Simulation summary

## reaction Ru(tmm)(CO)3* → Ru(tmm)(CO)2* + CO* on Ru(10-15) precovered with 8.9 O per nm², 1.69 nm² cell, tmm: trimethylenemethane
harmonic transition-state theory on RPBE//rev-vdW-DF2 results
remark: the layer rearranges into a higher form than its reference, and a lower one may exist; an adsorbed state may be short-lived; the layer has a lower arrangement that the search missed; the barrier may be far too high, as the path may not begin at the reactant's lowest pose; the search may have missed a lower arrangement of the layer; may be too fast, as any rise to the separated fragments isn't counted
log10 of the forward rate constant in s⁻¹ (200 °C): 7.8
log10 of the forward rate constant in s⁻¹ (300 °C): 8.7
log10 of the forward rate constant in s⁻¹ (400 °C): 9.3

## GaN/SiO$_2$ heterostructure formed on the polar surfaces of GaN, N atom (bonded to 4 Ga at 1.86 to 1.95 Å; 1.9 Å from the defect's centre; 1.6 Å into the GaN from the interface at the Ga face (0001) of GaN) at a Ga dangling bond (backed by three N) (charge +1; 1.1 Å into the GaN from the interface at the Ga face (0001) of GaN) in a stack
r2SCAN ΔSCF on HSE06 geometries results
remark: atoms' shifts narrowly missed their lab check; one small model of the interface
core-level N 1s binding-energy shift (relative to the same atom without the defect): 1.00 eV

## hydroxylated monoclinic HfO$_2$ ($\bar{1}$11) with terminal and bridging OH densities of 2.3 and 2.3 nm⁻² respectively, reaction O-H* + SiH3Cl → O-SiH3* + HCl (first ligand exchange), simulation box cross-sectional area: 1.31 nm2
rev-vdW-DF2//r2SCAN+rVV10 results
remark: not checked against measurements; other bonds change too
reaction energy (from the separated reactants to the separated products): -0.14 eV
reaction energy (from the separated reactants to the adsorbed products, before desorption): -0.72 eV
desorption energy of the gaseous product: 0.58 eV

## amorphous ternary oxide containing indium and gallium in a mole ratio of 1 to 5, O atom (bonded to 2 Ga; 3.91 Å from the defect) at an O vacancy holding one H (charge -1; as H on metal; the missing O was bonded to 1 In and 2 Ga; nearest metals Ga at 1.3 Å, Ga at 1.8 Å, In at 2.4 Å, Ga at 3.1 Å and Ga at 3.6 Å)
r2SCAN meta-GGA results
remark: such values missed their lab check; a learned potential made the glass; the structure isn't a minimum in HSE06; it may ionize in a larger cell; metals trap two of the electrons, and in HSE06 such forms are almost never as stable as charge +1
quadrupole coupling C_Q of ¹⁷O: 5.27 MHz
field-gradient asymmetry η: 0.30

## glassy Si$_2$N$_2$O, reaction Si-N + CH3OH → Si-OCH3 + H-N of one molecule with one Si-N bond, one representative 1.75 Å bond, attacked Si coordinated by 1 O and 3 N, leaving N by 3 Si at 87° and 134° to that bond
transition-state theory on r2SCAN+rVV10 results
remark: not checked against measurements; a learned potential made the glass; other bonds change too; the attacked bond doesn't fully break; no tunnelling or back reaction
log10 of the rate per bond in s⁻¹ (in equilibrium with the gas at 1 bar, 400 °C): -18.2
log10 of the rate per bond in s⁻¹ (in equilibrium with the gas at 1 bar, 900 °C): -9.0

## the reaction CH3CH2CH2CH3* → CH3CH2CH2CH2* + H* on Ir(100)
RPBE//rev-vdW-DF2 results
energy of the transition state relative to the gas-phase reactant: 0.88 eV

## HfSiO4 (I41/amd), Al on Si's site next to Y on Hf's site, charge -1, spin 1/2, about Cs symmetry, nucleus: Hf with 8 O at 2.02 to 2.30 Å, 4.47 Å from the atom with the most spin
DD-PBE0 on HSE06 geometries results
remark: the isotropic part lacks core polarization
isotropic ¹⁷⁷Hf hyperfine coupling a: -1.45 MHz
axial ¹⁷⁷Hf hyperfine coupling b (A∥ = a + 2b): -0.05 MHz

## Ga dangling bond with three N back-bonds plus an added F atom near the interface between Si$_3$N$_4$ and GaN(1$\bar{1}$00), in the GaN, 0.6 Å away from interface 1
r2SCAN meta-GGA results
remark: one site in one model; the site was built around H, so may be tight; a lower structure may be missing; the passivant also bonds to other atoms; not checked against measurements
binding energy (positive if bound) relative to interstitial F 5.6 Å into the GaN (Fermi level at mid-gap of GaN): 3.04 eV
binding energy (positive if bound) relative to interstitial F 5.6 Å into the GaN (Fermi level at the CBM of GaN): 3.04 eV

## the reaction SiH2Cl2* → SiH2Cl* + Cl* on Ni/Si-terminated NiSi(111) precovered with 1.9 Me-amd per nm², 1.54 nm² cell, Me-amd: N,N'-dimethylacetamidinate
r2SCAN+rVV10//rev-vdW-DF2 results
remark: the same calculation in rev-vdW-DF2 missed its lab check on clean surfaces' barriers; the search may have missed a lower arrangement of the layer; getting through the layer probably has a higher barrier; an earlier saddle may be higher; the clean surface's cell may differ in width; the clean surface's value is doubtful; it binds differently on the clean surface; the top lies below the separated reactants or products
energy of the transition state less that on the clean surface, both relative to the gas: -0.53 eV

## amorphous In-Zn oxide (In:Zn = 5:1), In atom (with a share of the trapped electrons; neighbours O at 2.18, 2.25, 2.28, 2.30 and 2.41 Å; nearest metal In at 3.14 Å; 1.65 Å from the defect) at an O vacancy (charge 0; the missing O was bonded to 3 In; nearest metals In at 1.7 Å, In at 1.8 Å, In at 2.1 Å, In at 3.5 Å and In at 3.8 Å)
r2SCAN ΔSCF results
remark: not checked against measurements; a learned potential made the glass; it may ionize in a larger cell
core-level In 3d binding-energy shift (relative to its element's mean in the defect-free film): -0.02 eV

## hydrolytic Si–N scission by the acid H$_3$O⁺(aq) in a Si(NHSiH$_3$)$_2$(NH$_2$)-NHSiH$_3$ cluster representing silicon nitride, 3 added explicit waters, c(etchant) = 1 mol/L, along the associative path
r2SCAN-D4/SMD//B3LYP-D4 results
remark: this method missed its lab check; in ωB97M-V/SMD it lies below a neighboring minimum, so is no barrier from that side
Gibbs energy of the third transition state relative to the separated reactants (2 H transfers, 25 °C): 2.1 kJ/mol

## aqueous cleavage of the Si-H bond of SiH(CH3)2-H (a cluster model of hydrogen-rich SiC or SiCO) by HF, adduct-free direct pathway, 1 M etchant, 3 added explicit waters
LC-ωPBE-D3(BJ)/SMD//B3LYP-D4 results
remark: this method missed its lab check
Gibbs energy of the reactant complex relative to the separated reactants (25 °C): 30.9 kJ/mol
Gibbs energy of the transition state relative to the separated reactants (Si-F forms, Si-H breaks and 4 H transfers, 25 °C): 108.2 kJ/mol
Gibbs energy of the product complex relative to the separated reactants (25 °C): -59.3 kJ/mol

## bare tetragonal W2N(001), of the β-Mo2N type, recoil ejection of N from the surface, primary knock-on atom N in the topmost position, 5 N–W bonds to the slab, directed along the normal toward vacuum, 1.46 nm² cell, 0 K
r2SCAN molecular dynamics results
remark: not checked against measurements
threshold recoil energy: 8.30 eV
ratio of the threshold recoil energy to the frozen-atom removal energy: 1.02

## hydroxylated monoclinic ZrO$_2$(001) surface (7.5 bridging OH/nm²), N atom (in C12H29N3Ta; bonded to C and Ta) of the adsorbed product of the step O-H* + Ta(NtBu)(NEt2)3 → O-Ta(NtBu)(NEt2)2* + HNEt2, 0.93 nm⁻² coverage
r2SCAN ΔSCF on r2SCAN+rVV10 geometries results
remark: not checked against measurements; the product may have lower forms
core-level N 1s binding-energy shift (relative to N bonded to C and Ta in gaseous Ta(NtBu)(NEt2)3): -0.29 eV
initial-state part of the N 1s shift (relative to N bonded to C and Ta in gaseous Ta(NtBu)(NEt2)3): 0.61 eV
final-state (screening) part of the N 1s shift (relative to N bonded to C and Ta in gaseous Ta(NtBu)(NEt2)3): -0.90 eV

## clean AlN(10$\bar{1}$0) surface, ordered monolayer of the phosphonic acid C12H27O3P (R-PO(OH)2 → RPO3H* + H*, R = dodecyl, H* on a surface anion), 1-molecule cell, 3.24 molecules/nm²
rev-vdW-DF2 results
remark: protons moved, so the layer isn't quite the equation's product
number of gauche bonds in the tails: 0 per cell
mean number of bonds to the surface: 2 per molecule
mean bond length from the molecule's O to the surface's Al: 1.75 Å

## dissociation of adsorbed Si$_3$H$_8$ into SiH$_3$SiH$_2$SiH$_2$* and H* on Ni-terminated δ-Ni$_2$Si(100) (lattice parameters b < a < c) bearing 5.7 Cl atoms per nm², slab area 1.05 × 10⁻¹⁴ cm² per cell
harmonic transition-state theory on RPBE//rev-vdW-DF2 results
remark: an adsorbate has partly split
log10 of the backward rate constant in s⁻¹ (300 °C, per site at unit coverages): 4.0